Calculated properties

We ran r2SCAN on an In atom (bonded to 6 O; 3.55 Å from the defect) at interstitial H (charge -1; as a hydroxyl; nearest metals Zn at 2.5 Å, Zn at 2.5 Å, In at 2.6 Å, Ga at 2.7 Å and Ga at 2.9 Å) in amorphous InGaZnO4 of low density (5.53 g/cm³) (remark: such values missed their lab check, which had only other elements; a learned potential made the glass; metals trap two of the electrons, and in HSE06 such forms are almost never as stable as charge +1) and found that its ¹¹⁵In NMR quadrupolar coupling parameter C_Q is 224 MHz and its quadrupolar asymmetry parameter ηQ is 0.76.